Calculations on YSbO3 [P2_1/c, monoclinic] with r2SCAN+rVV10 yield a magnetic moment of 0.00 μB per atom.
Calculations on CsRbPo2O5 [Amm2] with r²SCAN yield a magnetic moment of 0.00 μB per atom.
Calculations on lead-tin yellow type I (Pb2SnO4) [P4_2/mbc, tetragonal] with r²SCAN yield a magnetic moment of 0.00 μB per atom.
With r²SCAN, we obtain for LaRhN [P4_2/mmc, tetragonal] a magnetic moment of 0.00 μB per atom.
Calculations on La3Po4 [I-43d, cubic] with r2SCAN+rVV10 yield a magnetic moment of 0.00 μB per atom.
Calculations on MgMnI4 [R-3m, rhombohedral] with r2SCAN+rVV10 yield a magnetic moment of 0.00 μB per atom.
With r2SCAN+rVV10, we obtain for HfNi4As2 [P4_2/mnm, tetragonal] a magnetic moment of 0.00 μB per atom.
Calculations on Na2Ca3Al2F14 [I2_13, cubic] with r2SCAN+rVV10 yield a magnetic moment of 0.00 μB per atom.
Calculations on phosphorus oxynitride [Pnma, orthorhombic] with HSE yield a magnetic moment of 0.00 μB per atom.
Calculations on ordered SnAs0.5P0.5 [R3m, rhombohedral] with rev-vdW-DF2 yield a magnetic moment of 0.00 μB per atom.
With r2SCAN+rVV10, we obtain for Ba3SiS [Pnma, orthorhombic] a magnetic moment of 0.00 μB per atom.
With r²SCAN, we obtain for HoBiCd2O6 [R3] (remark: 4f moments left out) a magnetic moment of 0.00 μB per atom.
With r²SCAN, we obtain for lutetium oxysulfide [P-3m1, trigonal] a magnetic moment of 0.00 μB per atom.
Calculations on Zr3Ru3SiAs2 [P-62m, hexagonal] with r²SCAN yield a magnetic moment of 0.00 μB per atom.
Calculations on Th2PtAg2Hg [P-6m2, hexagonal] with r²SCAN yield a magnetic moment of 0.00 μB per atom.
Calculations on LiTeI [P4_1, tetragonal] with r2SCAN+rVV10 yield a magnetic moment of 0.00 μB per atom.
Calculations on Ni4AlB4 [Immm, orthorhombic] with r²SCAN yield a magnetic moment of 0.00 μB per atom.
Calculations on LaIr3In2 [P6/mmm, hexagonal] with r²SCAN yield a magnetic moment of 0.00 μB per atom.
Calculations on LuCoC2 [Amm2, orthorhombic] with r2SCAN+rVV10 yield a magnetic moment of 0.00 μB per atom.
With r²SCAN, we obtain for Sr5Hg2Si [I4/mcm, tetragonal] a magnetic moment of 0.17 μB per atom.
With r²SCAN, we obtain for GaGeO(BO3) [Pnma, orthorhombic] a magnetic moment of 0.00 μB per atom.
With r²SCAN, we obtain for Pd3Al2Ge4 [I4/mcm, tetragonal] a magnetic moment of 0.00 μB per atom.
With GGA-PBEsol, we obtain for Y3MgN [Pm-3m, cubic] a magnetic moment of 0.00 μB per atom.
Calculations on TmAu2 [I4/mmm] with r²SCAN (remark: 4f moments left out) yield a magnetic moment of 0.00 μB per atom.
Calculations on Th2N2S [P-3m1, trigonal] with HSE yield a magnetic moment of 0.00 μB per atom.
With r²SCAN, we obtain for NbRh2B2 [P4/mbm] a magnetic moment of 0.00 μB per atom.
With r²SCAN, we obtain for Ir2BeZn [Fm-3m, cubic] a magnetic moment of 0.00 μB per atom.
With r²SCAN, we obtain for calcite-type ScBO3 [R-3c] a magnetic moment of 0.00 μB per atom.
Calculations on SrAu2Ga5 [P4mm] with r2SCAN+rVV10 yield a magnetic moment of 0.00 μB per atom.
Calculations on ThRuBi [F-43m] with r²SCAN yield a magnetic moment of 0.25 μB per atom.
With GGA-PBEsol, we obtain for Sr5Al5Si3H2 [R3m] a magnetic moment of 0.00 μB per atom.
Calculations on MoBe2C2 [P6_3/mmc, hexagonal] with r²SCAN yield a magnetic moment of 0.00 μB per atom.